Simulation summary

monoclinic GeCSi₆ [Cm, No. 8], (010) facet, film thickness 5.6 Å by DFT (PBE) → average distance from each atom to its closest neighbor 2.107 Å, slab thickness between the outermost nuclei 4.575 Å, shortest interatomic distance 1.786 Å
cubic LuGa₃ [Pm3̄m, No. 221], (111) facet, film thickness 9.8 Å by DFT (PBE) → average distance from each atom to its closest neighbor 2.915 Å, slab thickness between the outermost nuclei 7.625 Å, shortest interatomic distance 2.877 Å
monoclinic Bi₂Sb₂S₃Te₃ [Cm, No. 8], isolated sheet, 1-layer-thick film by PBE+D3(BJ) → average distance from each atom to its closest neighbor 2.766 Å, vertical distance between the top and bottom atoms 7.551 Å, a-axis lattice constant 4.135 Å, b lattice parameter 7.101 Å
hexagonal WSeTe [P6₃mc, No. 186], isolated sheet, 1-layer-thick film by rev-vdW-DF2 → average distance from each atom to its closest neighbor 2.614 Å, vertical distance between the top and bottom atoms 3.510 Å, a-axis lattice constant 3.416 Å
In2GaAlP4 [P3m1], (11-20) surface, 8.1 Å film by DFT (PBE) → average distance from each atom to its closest neighbor 2.418 Å, slab thickness between the outermost nuclei 6.856 Å, shortest interatomic distance 2.308 Å
Cu3Zn2 [Immm], (001) surface, 13.3 Å film by DFT (PBE) → average distance from each atom to its closest neighbor 2.563 Å, slab thickness between the outermost nuclei 11.77 Å, shortest interatomic distance 2.510 Å
LaGaTe3 [P3m1], sheet, 1 layer by PBE+D3(BJ) → average distance from each atom to its closest neighbor 2.815 Å, vertical distance between the top and bottom atoms 7.467 Å, a-axis lattice constant 4.396 Å
B20 PtAl [P2₁3, No. 198], (001) facet, film thickness 7.3 Å by DFT (r2SCAN) → average distance from each atom to its closest neighbor 2.525 Å, slab thickness between the outermost nuclei 5.539 Å, shortest interatomic distance 2.490 Å
orthorhombic IrCo₂Al [Immm, No. 71], (010) facet, film thickness 4.1 Å by DFT (PBEsol) → average distance from each atom to its closest neighbor 2.418 Å, slab thickness between the outermost nuclei 2.686 Å, shortest interatomic distance 2.324 Å
trigonal InAl₂P₃ [P3m1, No. 156], (112̄0) facet, film thickness 7.9 Å by DFT (PBEsol) → average distance from each atom to its closest neighbor 2.370 Å, slab thickness between the outermost nuclei 6.763 Å, shortest interatomic distance 2.322 Å
tetragonal TiSiO₄ [I4₁md, No. 109], (110) facet, film thickness 4.4 Å by DFT (PBE) → average distance from each atom to its closest neighbor 1.746 Å, slab thickness between the outermost nuclei 4.045 Å, shortest interatomic distance 1.698 Å
tetragonal Ti₂SnN₃Br [P4/mmm, No. 123], (110) facet, film thickness 4.3 Å by DFT (PBEsol) → average distance from each atom to its closest neighbor 2.093 Å, slab thickness between the outermost nuclei 4.801 Å, shortest interatomic distance 1.826 Å
trigonal ordered In₀.₅Ga₀.₅N [P3m1, No. 156], (112̄0) facet, film thickness 10.0 Å by DFT (LDA) → average distance from each atom to its closest neighbor 1.941 Å, slab thickness between the outermost nuclei 8.655 Å, shortest interatomic distance 1.831 Å
α′-FeCo, (110) facet, film thickness 8.0 Å by DFT (PBE) → average distance from each atom to its closest neighbor 2.418 Å, slab thickness between the outermost nuclei 6.097 Å, shortest interatomic distance 2.367 Å
L10 NiPt, (110) facet, film thickness 3.8 Å by DFT (PBE) → average distance from each atom to its closest neighbor 2.549 Å, slab thickness between the outermost nuclei 1.879 Å, shortest interatomic distance 2.549 Å
B2O3 [R-3c], sheet, 4 layers by r²SCAN+rVV10 → average distance from each atom to its closest neighbor 1.367 Å, vertical distance between the top and bottom atoms 8.935 Å, avg. interlayer spacing 2.972 Å